According to DFT (r2SCAN), In$_{4}$AlAs$_{5}$ (space group R3m) has a lattice constant a of 4.257 Å, a lattice constant c of 52.20 Å, a density of 5.234 g/cm³ and a mean distance to the nearest neighbour of 2.583 Å.
At the DFT (r2SCAN) level, MnGaO$_{3}$ (space group P6$_{3}$/mmc) (at the lattice parameters of NiGaO$_{3}$) shows a density of states within about 0.2 eV of the Fermi level of 0.253 states/eV per atom, a spin polarisation near the Fermi level of 100 % and a largest spin moment on one atom of 3.678 μB.